Calculated properties

| formula | symmetry | system | method | result | expt. |
|---|---|---|---|---|---|
| SrY4Al5 | P4/mmm | - | r2SCAN meta-GGA | σ_abs/V for a small spherical nanoparticle in water at λ = 400–700 nm 14 μm²/μm³; σ_abs/V for a small spherical nanoparticle in water at λ = 700–1350 nm 3.5 μm²/μm³ | - |
| tetragonal Ti-Ag compound Ti₂Ag₃ | P4/nmm | - | r2SCAN meta-GGA | ε_2^inter(0.5 eV) 35; ε_2^inter(0.75 eV) 35; ε_2^inter(1 eV) 32; ε_2^inter(1.25 eV) 34; ε_2^inter(1.5 eV) 31; ε_2^inter(2 eV) 20 | - |
| monoclinic K₂H₂P₂O₆·2H₂O | P2₁/c | - | r2SCAN meta-GGA | Pugh's ratio B/G 2.07; longitudinal sound velocity v_L 4.73 km s⁻¹; sound velocity v_T (shear mode) 2.56 km s⁻¹; Debye-averaged speed of sound 2.86 km s⁻¹; Θ_D 375 K; minimum lattice thermal conductivity 1.1 W/m-K | - |
| rhombohedral sodium protactinium phosphide (NaPaP₂) | R3̄m | - | HSE06 hybrid DFT | calculated E_g (direct) 2.05 eV; calculated band gap with SOC 1.91 eV; calculated smallest direct gap including spin–orbit coupling (SOC) 1.97 eV | - |
| trigonal MnPtTeO₆ | P3̄1c | - | r2SCAN+U shifted to the HSE06 gap | refractive index at 589 nm (E ⊥ c) 2.42; n (E ∥ c, λ = 589 nm) 2.17 | - |
| trigonal Sc-Hf-Al compound ScHf₃Al₈ | P3m1 | - | r2SCAN meta-GGA | average interband dielectric loss factor ε″ over the 800–2500 nm band 44 | - |
| Cs2NaSbCl6 double perovskite | Fm-3m | 121Sb Mössbauer spectrum | r2SCAN+rVV10 | Sb Mössbauer isomer shift with respect to InSb -10.98 mm/s; Sb quadrupole interaction eQV_zz 0.00 mm/s | - |
| monoclinic magnesium scandium selenide (MgSc₅Se₆) | C2/m | - | r2SCAN meta-GGA | average volume per atom 20 A^3/atom | - |
| Ba3In2(PO4)4 | P21/c | - | r2SCAN meta-GGA | electron effective mass for density of states calculations 0.52 m0; 300 K effective density of conduction-band states N_C 9.4e+18 cm⁻³; splitting between the lowest and second-lowest conduction bands 1.16 eV; effective mass of holes 10 m0; density-of-states mass m_d* for holes 8.6 m0; valence-band effective DOS at 300 K 6.4e+20 cm⁻³ | - |
| rhombohedral yttrium manganese chloride (Y₇MnCl₁₂) | R3̄ | - | r2SCAN+rVV10 | Y–Mn nearest-neighbor distance 2.61 Å; Y–Cl nearest-neighbor distance 2.66 Å | - |
| orthorhombic ZnSiO₃ pyroxene | - | - | r2SCAN shifted to the HSE06 gap | n_a(589 nm) 1.73; refractive index along the b axis at 589 nm 1.70; n (E ∥ c, λ = 589 nm) 1.70 | ZnSiO3 (amorphous): refractive index 1.65 (at 589 nm) |
| BaRuRhGe2 | I-4m2 | - | r2SCAN meta-GGA | n(Ge 4s) per atom summed over filled states 1.5; E_F-referenced center of mass of the occupied Ge 4s partial DOS -8.79 eV; n(Ge 4p) per atom summed over filled states 2.9; E_F-referenced center of mass of the occupied Ge 4p partial DOS -3.00 eV | - |
| rhombohedral sodium yttrium hafnium sulfide (Na₃Y₃HfS₈) | R3̄m | - | r2SCAN meta-GGA | linear pressure coefficient of E_g -39.0 meV/GPa; calculated V(dE_g/dV) 1.62 eV; calculated direct band gap deformation potential ∂E_g,dir/∂ln V 1.62 eV; hydrostatic bulk modulus 41.4 GPa | - |
| orthorhombic francium gallium oxide (FrGaO₂) | Ima2 | - | r2SCAN + spin-orbit coupling | magnitude of the valence-band spin splitting 1 meV; k-linear spin-splitting coefficient of the valence band 0.08 eV Å; spin splitting of the conduction band 0.00 meV | - |
| C14H18BrF2NO3 | P21 | - | r2SCAN+rVV10 | n(N 2p) per atom summed over filled states 3.9; VBM-referenced center of mass of the occupied N 2p partial DOS -4.62 eV; n(Br 4p) per atom summed over filled states 5.0; VBM-referenced center of mass of the occupied Br 4p partial DOS -2.10 eV; n(F 2p) per atom summed over filled states 5.2; VBM-referenced center of mass of the occupied F 2p partial DOS -5.94 eV | - |
| Ni13Cu3 | Amm2 | - | r2SCAN meta-GGA | Ni 3d projected DOS at the Fermi level (states/eV per Ni atom) 1.29; Cu 3d projected DOS at the Fermi level (states/eV per Cu atom) 0.30 | - |